Formula & Symmetry & Theory & Polar optical phonon (POP) fraction of intrinsic electron scattering at 900 K [%] & Thermoelectric power factor (PF) anisotropy ratio, best/worst axis, with electron doping optimised for the best axis (AMSET, T = 900 K) & Maximum n-type power factor along the best axis at 900 K (AMSET) [μW/(cm K²)] & Electrical conductivity at an electron concentration of 10¹⁹ cm⁻³ and 900 K (AMSET) [S/cm] & μn from AMSET at 900 K and 10¹⁹ electrons/cm³ [cm² V⁻¹ s⁻¹] \\
\hline
Sr4SeS3 & C2/m & AMSET without the carriers' screening of phonons (r²SCAN's bands fitted to HSE06's, with spin-orbit coupling) & 98 & 1.5 & 11.1 & 13 & 8 \\
BeSiAsP & Cc & AMSET without the carriers' screening of phonons (r²SCAN's bands fitted to HSE06's, with spin-orbit coupling) & 76 & 1.2 & 71.6 & 114 & 71 \\
InGa3Se4 & P63mc & AMSET without the carriers' screening of phonons (r²SCAN's bands fitted to HSE06's, with spin-orbit coupling) & 89 & 23.0 & 21.3 & 91 & 57 \\